DFT results

Pca2₁ Hf0.5Zr0.5O2 with La on 6.25% and Ta on 6.25% of the cation sites, one Hf14Zr14La2Ta2O64 quasi-random supercell as a single-domain (001) film, equibiaxial strain of +2%, Voigt axes set with 1 on the long axis and 3 on the polarization vector counted from the fluorite structure / PBEsol (remark: not checked against measurements) / piezoelectric constant e33 -2.34 C/m² / piezoelectric constant e31 -3.61 C/m² / piezoelectric constant e32 -2.17 C/m² / piezoelectric constant e15 -0.65 C/m² / piezoelectric constant e24 0.43 C/m²
single Pd adatom at a triangular-microfacet step edge (B step) on the (0001) face of Ti / PBEsol / distance to the nearest Ti atom (at the step's foot) 2.54 Å / magnitude of its Hirshfeld spin moment (at the step's foot) 0.00 μB